Simulation summary

1. GaAlPSb in Pm: PET-OMat-S (machine-learned potential) formation energy per atom -0.29 eV atom⁻¹